Cd3 Mg3 Se2 Te4 (space group Cm, monoclinic) was studied in hybrid DFT (HSE06), where its theoretical Eg equals 2.17 eV.

Within PBEsol+DMFT, Ir1 Ti1 (space group Pm-3m, cubic) (pressure: 12 GPa) is found to have a theoretical Eg of 0.00 eV. When Ir1 Ti1 (phase not stated) at ambient pressure is measured, the band gap is 0 eV (a metal, no gap).

Within hybrid DFT (HSE06), C1 Ge4 Si1 Sn4 (space group P1, triclinic) ((001) plane strained biaxially by -1%) is found to have a theoretical Eg of 0.55 eV.

Within DFT (r2SCAN), Pd5Ag4 (space group I4/m) is found to have a theoretical Eg of 0.00 eV.

monoclinic indium niobate (ε_[010] = +1%, uniaxial) was studied in DFT (r2SCAN), where its theoretical Eg equals 3.75 eV.

Ba1 Si1 Zn1 (space group P6_3/mmc, hexagonal) ((10-10) plane strained biaxially by +2.4%) was studied in DFT (r2SCAN), where its theoretical Eg equals 0.00 eV.

D022 VAl3 (space group I4/mmm) (-1% biaxial strain in the (110) plane) was studied in WC, where its theoretical Eg equals 0.00 eV.

Within GLLB-SC, a 2D sheet of InSe (indium monoselenide) is found to have a theoretical Eg of 2.65 eV.

Ag2 Ir1 Ni1 (space group I4/mmm, tetragonal) was studied in PBEsol+DMFT, where its theoretical Eg equals 0.00 eV.

Ga3Al4P6As (space group R3m) (+1.2% biaxial strain in the (0001) plane) was studied in GW (G₀W₀@r²SCAN), where its theoretical Eg equals 1.95 eV.

W3Ta2TiAl2 (space group Pm) was studied in AM05, where its theoretical Eg equals 0.00 eV.

Na2LaYS4 (space group P2/m) (on the lattice of Na2LaYSe4) was studied in BLYP, where its theoretical Eg equals 2.61 eV.

Within DD-r²SCANH, Ge1 Mg6 O8 (space group Fm-3m, cubic) ((001) plane strained biaxially by -1.6%) is found to have a theoretical Eg of 8.18 eV.

Al1 Cr1 Ga2 Rh4 (space group P4/mmm, tetragonal) (pressure: 3 GPa) was studied in DFT (r2SCAN), where its theoretical Eg equals 0.00 eV.

ZnGa2Se4 (space group Fd-3m) (-4.5% uniaxial strain along [110]) was studied in hybrid DFT (HSE06), where its theoretical Eg equals 1.10 eV. In experiments on unstrained ZnGa2Se4 (phase not stated), the band gap is 2.2 eV (298 K, approximate).

Cu1 S7 Sc3 Si1 (space group P6_3, hexagonal) (shear strain of +2.25% between the [1-100] and [11-20] directions) was studied in hybrid DFT (HSE06), where its theoretical Eg equals 2.60 eV.

Within DFT (PBEsol), Bi3 La4 Te1 (space group Cmmm, orthorhombic) is found to have a theoretical Eg of 0.00 eV.

Within GW (G₀W₀@HSE06), Ge2 Se1 Te1 (space group Pmn2_1, orthorhombic) ((010) plane strained biaxially by -1.2%) is found to have a theoretical Eg of 0.52 eV.

Within optB86b-vdW+U+SOC, Sc3Al (space group Pm-3m) is found to have a theoretical Eg of 0.00 eV.

Within DFT (r2SCAN), K7 Na1 O4 (space group Imm2, orthorhombic) is found to have a theoretical Eg of 1.06 eV.

Co2 Ni1 W1 (space group P4/mmm, tetragonal) (ε_[001] = -1.2%, uniaxial) was studied in BEEF-vdW, where its theoretical Eg equals 0.00 eV.

Within evGW@r²SCAN, CaWO4 (space group I41/a) is found to have a theoretical Eg of 7.09 eV.

Within hybrid DFT (HSE06), R-phase bismuth ferrite (shear strain of +5.4% between the [0001] and [11-20] directions) is found to have a theoretical Eg of 3.51 eV.

ZrS (zirconium monosulfide) (space group P4/nmm, tetragonal) ((110) plane strained biaxially by +1.5%) was studied in GFN1-xTB (tight binding), where its theoretical Eg equals 0.00 eV. As measured, unstrained ZrS (NaCl type, Fm-3m) has a band gap of 0 eV (a metal, no gap).